Computed values

Ca26ThC27Se9 (P3m1); B3LYP; calculated band gap Eg: 0.0 eV
KSr2VO5 (I4/mcm); HSE06; calculated band gap Eg: 3.1 eV
Ca4CuB3N6 (Im-3m); HSE06; calculated band gap Eg: 2.1 eV
CsSm2CuSe4 (Cmcm); HSE06 (remark: 4f levels left out); calculated band gap Eg: 1.6 eV
BiScO2(OH)2 (Cm); HSE06; calculated band gap Eg: 3.1 eV
Ba2NdFe3O9 (P-3c1); r2SCAN+U (remark: 4f levels left out); calculated band gap Eg: 0.2 eV
Ti7In2B12 (Fmm2); PBEsol; calculated band gap Eg: 0.0 eV
Cs8Sn7TeI8O48 (P3); r²SCAN; calculated band gap Eg: 2.0 eV